DFT results

NbV2Co4B7 (Cmcm) by GGA-PBE -> E_form -0.54 eV/atom
Ti4Ni3P8 (P-4m2) by GGA-PBE -> E_form -0.81 eV/atom
ScTaMn4 (P-6m2) by r²SCAN+rVV10 (remark: doubtful: it includes the strain energy of another functional's geometry) -> E_form 0.11 eV/atom
InBNAs (P-6m2) by PET-OMat-S+D3(BJ) (machine-learned potential) -> E_form 0.51 eV/atom
Zr2CrN (P63/mmc) by RPBE (remark: doubtful: it includes the strain energy of another functional's geometry) -> E_form -0.63 eV/atom
Ti2SiN (R-3m) by TPSS (remark: doubtful: it includes the strain energy of another functional's geometry) -> E_form -1.18 eV/atom
Y2Sc5GaN8 (P4/mmm) by GGA-PBE (remark: doubtful: it includes the strain energy of another functional's geometry) -> E_form -1.54 eV/atom
CdZnGeO4 (Imma) by GGA-PBE (remark: doubtful: it includes the strain energy of another functional's geometry) -> E_form -1.31 eV/atom
NaAu (sodium auride) (Fd-3m) by PET-OMat-S (machine-learned potential) -> E_form -0.31 eV/atom
Pb4CGe3 (Amm2) by DFT-LDA -> E_form 0.64 eV/atom
Mg3S2Se (P3m1) by PET-OMAD-S (machine-learned potential) -> E_form -1.34 eV/atom
Li6CdCl8 (Fm-3m) by DFT-LDA -> E_form -1.86 eV/atom
Ta5Nb (Pmm2) by r2SCAN meta-GGA (remark: doubtful: it includes the strain energy of another functional's geometry) -> E_form 0.23 eV/atom
GaAlNP (Pm) by r²SCAN+D3(BJ) (remark: doubtful: it includes the strain energy of another functional's geometry) -> E_form -0.59 eV/atom
SrTi2B2O7 (R32) by GGA-PBE (remark: doubtful: it includes the strain energy of another functional's geometry) -> E_form -2.63 eV/atom
SnSi5C6 (P3m1) by GGA-PBEsol -> E_form -0.01 eV/atom